DFT results

We ran PBEsol on RhNi3 (Pm-3m) and found that its formation energy is 0.0 eV per atom.
We ran r2SCAN+SOC on Ga3AlAs2Sb2 (Cm) (remark: doubtful: it includes the strain energy of another functional's geometry) and found that its formation energy is -0.3 eV per atom.
We ran SevenNet-0 (machine-learned potential) on Ta2CoSi2 (C2/m) and found that its formation energy is -0.7 eV per atom.
When yttrium sulfide (Pnma) is calculated with MACE-MPA-0 (machine-learned potential), the formation energy is -2.1 eV per atom. Experiment gives Y2S3 (P21/m) a formation enthalpy of -1180 kJ/mol (298 K).
We ran LDA on Mg4Pb4TeS3Se4 (P1) (remark: doubtful: it includes the strain energy of another functional's geometry) and found that its formation energy is -0.9 eV per atom.
We ran vdW-DF2 on W4MoC5 (P-6m2) (remark: doubtful: it includes the strain energy of another functional's geometry) and found that its formation energy is -0.1 eV per atom.
We ran LDA on Y3Ru2Zn (P4/mmm) (remark: doubtful: it includes the strain energy of another functional's geometry) and found that its formation energy is -0.3 eV per atom.
When AlIn3Cu2 (Fmm2) is calculated with r2SCAN+D3(BJ) (remark: doubtful: it includes the strain energy of another functional's geometry), the formation energy is 0.0 eV per atom.
When Cd8TeSe4S3 (P3m1) is calculated with PET-OMAD-S+D3(BJ) (machine-learned potential), the formation energy is -0.5 eV per atom.
When Ti4Cr3N7 (I4mm) is calculated with BEEF-vdW (remark: not the ground state; doubtful: it includes the strain energy of another functional's geometry), the formation energy is -1.1 eV per atom.
When lanthanum orthoantimonate (I4_1/a) is calculated with HSE06, the formation energy is -2.4 eV per atom.
We ran r2SCAN on Ba5TaNb3O15 (P3m1) and found that its formation energy is -3.3 eV per atom.
When NbPt2Pd6 (C2/m) is calculated with r2SCAN, the formation energy is -0.3 eV per atom.
We ran r2SCAN+rVV10 on La2CuNiRu2Ge4 (C222) and found that its formation energy is -0.6 eV per atom.
We ran PET-MAD-S 1.6 (machine-learned potential) on VW3Rh8 (C2/m) and found that its formation energy is -0.2 eV per atom.
We ran MS-PBEl on FrNaH2 (P4/nmm) (remark: doubtful: it includes the strain energy of another functional's geometry) and found that its formation energy is -0.2 eV per atom.
When W3SiGe5 (C2) is calculated with optB88-vdW, the formation energy is 0.2 eV per atom.
When γ-tungsten trioxide is calculated with HSE06 (remark: doubtful: it includes the strain energy of another functional's geometry), the formation energy is -2.1 eV per atom. As measured, WO3 (P21/c) has a formation enthalpy of -201.45 kcal/mol (298 K, yellow form).
We ran HSE06 on BaYNO (Pca2_1) and found that its formation energy is -2.1 eV per atom.
When Li2Ga2SeS3 (C2) is calculated with HSE06, the formation energy is -1.1 eV per atom.
We ran HSE06+D3(BJ) on a sheet of WSeTe (C2/m) (1 layer) (remark: doubtful: it includes the strain energy of another functional's geometry) and found that its formation energy is -0.2 eV per atom.
When Ba5Ta4O15 (P-3m1) is calculated with r2SCAN+rVV10 (remark: doubtful: it includes the strain energy of another functional's geometry), the formation energy is -3.4 eV per atom.
When MgHgI2 (P6_3/mmc) is calculated with HSE06, the formation energy is -0.9 eV per atom.
When Ag2InGaSeTe3 (P1) is calculated with MACE-MPA-0 (machine-learned potential), the formation energy is -0.4 eV per atom.
We ran PBEsol on La3Y2ScO6 (C2/m) and found that its formation energy is -2.9 eV per atom.
We ran r2SCAN+D3(BJ) on In2Se3S2 (Cm) and found that its formation energy is -0.4 eV per atom.
We ran SevenNet-0 (machine-learned potential) on MgLaPd2 (R-3m) and found that its formation energy is -0.8 eV per atom.
When Ta4Mo3Ir (Pmmm) is calculated with HSE06, the formation energy is -0.4 eV per atom.
When Ga6Te5Se (Cm) is calculated with MACE-MPA-0+D3(BJ) (machine-learned potential), the formation energy is -0.4 eV per atom.
When Mg3NiO4 (Cmmm) is calculated with PBEsol, the formation energy is -2.2 eV per atom.
We ran PBEsol on La2GaAl7 (P-4m2) and found that its formation energy is -0.4 eV per atom.
When Ta5WRu4 (P4/mmm) is calculated with PBEsol, the formation energy is -0.3 eV per atom.